Simulation summary

dried amorphous SiO2 with strained, exposed Si sites, 1.4 free OH/nm² and adsorbed CO2, non-dissociative adsorption, θ = 0.69 nm⁻² by ωB97M-V//r2SCAN+rVV10 (remark: the same calculation in r2SCAN+rVV10 missed its lab check; one small patch, and a learned potential made the glass; the surface is metastable, as it has a lower form; at best metastable, as a reacted form is lower in r2SCAN+rVV10) → binding energy to the surface (negative if bound) -0.38 eV
amorphous InGaZnO4 with 6.9 OH groups/nm², Cl atom (in Cl2Hf; bonded to Hf; one of 2 alike) of the adsorbed product of the step O-H* + O-HfCl3* → (O)2HfCl2* + HCl (earlier: HfCl4 binds at O-H and loses Cl as HCl), at a coverage of 0.86/nm² by r2SCAN ΔSCF on r2SCAN+rVV10 geometries (remark: not checked against measurements; one small patch, and a learned potential made the glass; the surface is metastable, as it has a lower form; the product may have lower forms) → Cl 2p3/2 binding energy shift relative to Cl bonded to Hf in gas-phase HfCl4 -2.60 eV, Cl 2p3/2 XPS shift due to initial-state effects, relative to Hf-bound Cl in HfCl4 vapor -1.85 eV, final-state contribution to the Cl 2p3/2 core-level shift relative to Cl bonded to Hf in gas-phase HfCl4 -0.75 eV